Calculated properties

1. Al2Hf2O7 [C2/m]: MACE-MPA-0 (machine-learned potential) lowest zone-centre optic mode frequency (negative when imaginary) -42.75 cm⁻¹
2. Cl5Rb2STa [I4mm]: DFT-r2SCAN lowest zone-centre optic mode frequency (negative when imaginary) 17.93 cm⁻¹
3. AsGaIn4Sb4 [Imm2], -1.2% isotropic strain within the (001) plane: DFT-PBEsol lowest zone-centre optic mode frequency (negative when imaginary) 31.41 cm⁻¹
4. Pb3Se2Sn3Te4 [C2/m], +3% equibiaxial strain in (010), other strain components zero: DFT-PBEsol (remark: doubtful: differences from other cells or methods may come from unequal k-meshes, smearings or other settings) lowest zone-centre optic mode frequency (negative when imaginary) -44.45 cm⁻¹